## CaMgO₂ (#59)
GGA-PBEsol results
mh* (harmonic average over directions): 0.891 m0

## BaTl2Se2O8 (R-3m)
vdW-DF-cx results
mh* (harmonic average over directions): 2.748 m0

## TlNa4Cl5 (Immm)
vdW-DF-cx results
remark: doubtful
mh* (harmonic average over directions): 0.717 m0

## Sc₂Si₄O₁₁ (#2)
r²SCAN+D3(BJ) results
remark: doubtful
mh* (harmonic average over directions): 5.640 m0

## C₆H₇BrO₃ (#1)
r²SCAN+D3(BJ) results
remark: doubtful
mh* (harmonic average over directions): 5.536 m0

## SiO₂ (#182), uniaxial strain ∥ [112̄0]: -2.4%
GGA-PBEsol results
remark: doubtful: the cells may differ in a second way, such as a distortion that only some of them made, so their differences needn't come from the stated change
mh* (harmonic average over directions): 1.981 m0
strain-induced change in total energy: 0.809 meV atom⁻¹
uniaxial stress (tension positive): -0.831 GPa

## O (#136), at a pressure of 1.5 GPa
rVV10 results
mh* (harmonic average over directions): 4.973 m0
maximum local spin moment: 0.811 μB

## wurtzite AlN
GGA-PBEsol results
mh* (harmonic average over directions): 0.679 m0

## C₁₄H₁₂N₂O₄ (#2)
HSE06+D3(BJ) results
remark: doubtful
mh* (harmonic average over directions): 3.537 m0

## Li₃TaO₄ (#31), at a pressure of 2.5 GPa
DFT-LDA results
mh* (harmonic average over directions): 2.101 m0

## C16H6S6 (C2/c), at 2 GPa
r²SCAN+D4 results
mh* (harmonic average over directions): 1.031 m0

## MgZn₄S₃Se₂ (#119)
r²SCAN results
mh* (harmonic average over directions): 0.416 m0